Computed values

The reaction NH2(surface) + HF(g) → F(surface) + NH3(g) on GaN(0001), with NH2 on three in four of the top Ga atoms and NH3 on the rest, after replacing 1.0 NH2 per nm² by F (1.05 nm² cell) was studied in RPBE//r2SCAN+rVV10 (remark: not checked against measurements; the polar slab has an unscreened field), where its mean reaction energy (from zero up to this coverage) equals -1.54 eV. Within rev-vdW-DF2//r2SCAN+rVV10, the reaction HF(g) → HF(surface, split or whole) on hydroxylated α-Al2O3(0001) with 15.3 × 10¹⁴ bridging OH cm⁻² and 0.7 × 10¹⁴ adsorbed HF cm⁻² (1.37 nm² cell) (remark: not checked against measurements; a rebuilt layer, which a real surface needn't reach) is found to have a mean reaction energy (from zero up to this coverage) of -1.29 eV. Within HSE06//r2SCAN+rVV10, the reaction OH(surface) + 1/2 F2(g) → F(surface) + 1/2 O2(g) + 1/2 H2(g) on reconstructed hydroxylated (0001) surface of hexagonal La2O3 with 7.5 of its OH groups per nm² replaced by fluorine (1.20 nm² cell) (remark: not checked against measurements) is found to have a mean reaction energy (from zero up to this coverage) of -1.13 eV. Within rev-vdW-DF2//r2SCAN+rVV10, the reaction N(surface) + 3/2 F2(g) → 3 F(surface) + 1/2 N2(g) on beta-Si3N4(0001) initially bearing 6.0 × 10¹⁴ F/cm² and 6.0 × 10¹⁴ NH/cm², with one N replaced by 3 F at each of 1.3 × 10¹⁴ sites/cm² (1.50 nm² cell) (remark: not checked against measurements; a rebuilt layer, which a real surface needn't reach) is found to have a mean reaction energy (from zero up to this coverage) of -9.35 eV. Within r2SCAN+rVV10, the reaction 1/2 H2(g) → H(surface) on initially bare Rh(111), after adsorbing 8.0 H per nm² (0.75 nm² cell) (remark: this method missed its lab check; its electronic state is in doubt; r2SCAN+rVV10's magnetism here may be an artefact) is found to have a mean reaction energy (from zero up to this coverage) of -0.62 eV and a mean reaction energy (from 5.4 per nm² up to this coverage) of -0.60 eV. Within r2SCAN+rVV10, the reaction OH(surface) + 1/2 F2(g) → F(surface) + 1/2 O2(g) + 1/2 H2(g) on hydroxylated monoclinic HfO2(001), with 7.6 bridging OH per nm², after replacing 7.6 OH per nm² by F (1.05 nm² cell) (remark: not checked against measurements) is found to have a mean reaction energy (from zero up to this coverage) of -0.70 eV. Within rev-vdW-DF2//r2SCAN+rVV10, the reaction H2S(g) → S(surface) + H2(g) on S/Cu(111) with 9.1 S atoms nm⁻² adsorbed on the originally clean surface (0.66 nm² cell) (remark: r2SCAN+rVV10 missed its lab check; a rebuilt layer, which a real surface needn't reach) is found to have a mean reaction energy (from zero up to this coverage) of -0.88 eV. The reaction HCl(g) → HCl(surface, split or whole) on Si(110), with one H on each top Si atom, after adsorbing 2.4 HCl per nm² (1.25 nm² cell) was studied in rev-vdW-DF2//r2SCAN+rVV10 (remark: r2SCAN+rVV10 missed its lab check on metals; a rebuilt layer, which a real surface needn't reach), where its mean reaction energy (from zero up to this coverage) equals -0.65 eV and its mean reaction energy (from 1.6 per nm² up to this coverage) equals -0.70 eV. The reaction 1/2 H2(g) → H(surface) on H/Mo(110) with 10.7 H atoms nm⁻² adsorbed on the originally clean surface (0.84 nm² cell) was studied in RPBE//r2SCAN+rVV10 (remark: r2SCAN+rVV10 missed its lab check), where its mean reaction energy (from zero up to this coverage) equals -0.58 eV and its mean reaction energy (from 7.2 per nm² up to this coverage) equals -0.53 eV. Within RPBE//r2SCAN+rVV10, the reaction O(surface) + F2(g) → 2 F(surface) + 1/2 O2(g) on α-cristobalite SiO2(101) surface carrying 4.9 fluorine atoms per nm² on which 3.7 oxygen atoms per nm² have then been exchanged for 2 F apiece (1.63 nm² cell) (remark: not checked against measurements) is found to have a mean reaction energy (from zero up to this coverage) of -3.67 eV. Within RPBE//r2SCAN+rVV10, the reaction Cl(g) → Cl(surface) on rearranged form of bare C54-TiSi2(001), after adsorbing 3.8 Cl per nm² (1.57 nm² cell) (remark: not checked against measurements; a rebuilt layer, which a real surface needn't reach) is found to have a mean reaction energy (from zero up to this coverage) of -3.62 eV. The reaction HI(g) → I(surface) + 1/2 H2(g) on bare RuAl(110) following iodine adsorption, 8.0 × 10¹⁴ cm⁻² I added (1.00 nm² cell) was studied in RPBE//r2SCAN+rVV10 (remark: r2SCAN+rVV10 missed its lab check; r2SCAN+rVV10's magnetism here may be an artefact), where its mean reaction energy (from zero up to this coverage) equals -0.96 eV. The reaction HBr(g) → Br(surface) + 1/2 H2(g) on NiSi(010) (Pnma, b < a and b < c) with 10.6 Br atoms per nm² adsorbed on the clean surface (1.13 nm² cell) was studied in rev-vdW-DF2//r2SCAN+rVV10 (remark: not checked against measurements; a rebuilt layer, which a real surface needn't reach; the starting surface has a lower form), where its mean reaction energy (from zero up to this coverage) equals -1.01 eV. The reaction N(surface) + 1/2 O2(g) → O(surface) + 1/2 N2(g) on initially pristine TiN (100), with 8.4 N per nm² replaced by O (0.71 nm² cell) was studied in r2SCAN+rVV10 (remark: not checked against measurements), where its mean reaction energy (from zero up to this coverage) equals -1.77 eV. Within rev-vdW-DF2//r2SCAN+rVV10, the reaction 1/2 F2(g) → F(surface) on monolayer MoS2 with 11.5 F per nm² adsorbed (1.40 nm² cell) (remark: not checked against measurements; a rebuilt layer, which a real surface needn't reach; its electronic state is in doubt) is found to have a mean reaction energy (from zero up to this coverage) of -1.89 eV and a mean reaction energy (from 5.7 per nm² up to this coverage) of -1.99 eV. Within r2SCAN+rVV10, the reaction 1/2 F2(g) → F(surface) on bare AlN(10-10) following fluorine adsorption, 8.6 × 10¹⁴ cm⁻² F added (0.93 nm² cell) (remark: not checked against measurements; a rebuilt layer, which a real surface needn't reach) is found to have a mean reaction energy (from zero up to this coverage) of -4.34 eV and a mean reaction energy (from 6.5 per nm² up to this coverage) of -4.11 eV. Within rev-vdW-DF2//r2SCAN+rVV10, the reaction H2S(g) → S(surface) + H2(g) on S/Al(111) with 4.8 S atoms nm⁻² adsorbed on the originally clean surface (0.83 nm² cell) (remark: r2SCAN+rVV10 missed its lab check) is found to have a mean reaction energy (from zero up to this coverage) of -1.71 eV. Within RPA@PBEsol//r2SCAN+rVV10, the reaction O(surface) + 2 HF(g) → 2 F(surface) + H2O(g) on rearranged form of bare β-Ga2O3(010), after replacing 5.1 O per nm² by 2 F each (1.37 nm² cell) (remark: not checked against measurements; a rebuilt layer, which a real surface needn't reach) is found to have a mean reaction energy (from zero up to this coverage) of -2.03 eV. The reaction O(surface) + F2(g) → 2 F(surface) + 1/2 O2(g) on fluorine-modified amorphous InGaZnO4 (bare starting surface, 3.4 substitutions/nm², each replacing one O with 2 F) (1.16 nm² cell) was studied in RPBE//r2SCAN+rVV10 (remark: not checked against measurements; a rebuilt layer, which a real surface needn't reach; one patch of a glass that a learned potential made), where its mean reaction energy (from zero up to this coverage) equals -4.43 eV. Within HSE06//r2SCAN+rVV10, the reaction OH(surface) + 1/2 Br2(g) → Br(surface) + 1/2 O2(g) + 1/2 H2(g) on hydroxylated anatase TiO2(001), with 4.7 terminal OH per nm², after replacing 4.7 OH per nm² by Br (1.28 nm² cell) (remark: not checked against measurements) is found to have a mean reaction energy (from zero up to this coverage) of 2.10 eV. The reaction Cl(g) → Cl(surface) on Cl/Pd(110) with 14.0 Cl atoms nm⁻² adsorbed on the originally clean surface (0.86 nm² cell) was studied in r2SCAN+rVV10 (remark: this method missed its lab check; a rebuilt layer, which a real surface needn't reach; its electronic state is in doubt; r2SCAN+rVV10's magnetism here may be an artefact), where its mean reaction energy (from zero up to this coverage) equals -2.79 eV. Within HSE06//r2SCAN+rVV10, the reaction 1/2 H2(g) → H(surface) on initially bare diamond(100), with symmetric dimers (2×1), after adsorbing 11.9 H per nm² (1.01 nm² cell) (remark: r2SCAN+rVV10 missed its lab check on metals; r2SCAN+rVV10's magnetism here may be an artefact) is found to have a mean reaction energy (from zero up to this coverage) of -2.07 eV and a mean reaction energy (from 7.9 per nm² up to this coverage) of -1.98 eV. The reaction HBr(g) → Br(surface) + 1/2 H2(g) on Br/Ru(0001) with 15.9 Br atoms nm⁻² adsorbed on the originally clean surface (0.76 nm² cell) was studied in RPBE//r2SCAN+rVV10 (remark: r2SCAN+rVV10 missed its lab check; a rebuilt layer, which a real surface needn't reach), where its mean reaction energy (from zero up to this coverage) equals -0.13 eV. Within HSE06//r2SCAN+rVV10, the reaction 1/2 H2(g) → H(surface) on initially clean bixbyite In2O3(111) with 20.3 adsorbed H atoms per nm² (1.78 nm² cell) (remark: not checked against measurements; a rebuilt layer, which a real surface needn't reach; electrons probably enter the slab's conduction band, so it's sensitive to the cell and method) is found to have a mean reaction energy (from zero up to this coverage) of -0.11 eV and a mean reaction energy (from 13.5 per nm² up to this coverage) of 0.05 eV. The reaction 1/2 O2(g) → O(surface) on Cl-terminated Si0.5Ge0.5(100)-(2×1) (one Cl per dimer atom) after adsorption of 0.8 O atoms/nm² (1.23 nm² cell) was studied in rev-vdW-DF2//r2SCAN+rVV10 (remark: r2SCAN+rVV10 missed its lab check on metals; a rebuilt layer, which a real surface needn't reach; one random arrangement of the alloy), where its mean reaction energy (from zero up to this coverage) equals -3.51 eV. Within RPBE//r2SCAN+rVV10, the reaction Cl(g) → Cl(surface) on initially bare Ni(111), after adsorbing 14.4 Cl per nm² (0.62 nm² cell) (remark: r2SCAN+rVV10 missed its lab check; a rebuilt layer, which a real surface needn't reach; its electronic state is in doubt) is found to have a mean reaction energy (from zero up to this coverage) of -2.15 eV. The reaction 1/2 Cl2(g) → Cl(surface) on Cl/Pt(111) with 1.2 Cl atoms nm⁻² adsorbed on the originally clean surface (0.80 nm² cell) was studied in RPBE//r2SCAN+rVV10 (remark: r2SCAN+rVV10 missed its lab check; r2SCAN+rVV10's magnetism here may be an artefact), where its mean reaction energy (from zero up to this coverage) equals -0.89 eV. Within r2SCAN+rVV10, the reaction O(surface) + Br2(g) → 2 Br(surface) + 1/2 O2(g) on initially bare wurtzite ZnO(10-10), after replacing 4.5 O per nm² by 2 Br each (1.34 nm² cell) (remark: not checked against measurements; a rebuilt layer, which a real surface needn't reach) is found to have a mean reaction energy (from zero up to this coverage) of -1.10 eV. Within HSE06//r2SCAN+rVV10, the reaction HF(g) → F(surface) + 1/2 H2(g) on F-adsorbed Ge(100) (θ = 6.3 F/nm², clean starting surface: p(2×2), buckled dimers) (1.28 nm² cell) (remark: r2SCAN+rVV10 missed its lab check on metals) is found to have a mean reaction energy (from zero up to this coverage) of -0.73 eV. Within HSE06//r2SCAN+rVV10, the reaction OH(surface) + 1/2 F2(g) → F(surface) + 1/2 O2(g) + 1/2 H2(g) on (0001)-oriented 4H-SiC bearing a single OH on every first-layer Si, following ligand exchange of OH for F at an areal density of 1.0 × 10¹⁴ cm⁻² (0.98 nm² cell) (remark: r2SCAN+rVV10 missed its lab check on metals; on the hexagonally stacked one of this polytype's two terraces; the starting surface has a lower form) is found to have a mean reaction energy (from zero up to this coverage) of -0.50 eV. The reaction HCl(g) → HCl(surface, split or whole) on initially bare C-type (bixbyite) Y2O3(111) after HCl adsorption to a surface coverage of 6.2 per square nanometer (1.94 nm² cell) was studied in r2SCAN+rVV10 (remark: not checked against measurements; a rebuilt layer, which a real surface needn't reach), where its mean reaction energy (from zero up to this coverage) equals -2.19 eV and its mean reaction energy (from 4.6 per nm² up to this coverage) equals -0.93 eV. Within RPBE//r2SCAN+rVV10, the reaction OH(surface) + 1/2 Cl2(g) → Cl(surface) + 1/2 O2(g) + 1/2 H2(g) on hydroxylated m-ZrO2 (-111) surface, bridging OH density 4.5 nm⁻², following replacement of 0.8 OH nm⁻² by Cl (1.33 nm² cell) (remark: not checked against measurements) is found to have a mean reaction energy (from zero up to this coverage) of 0.91 eV.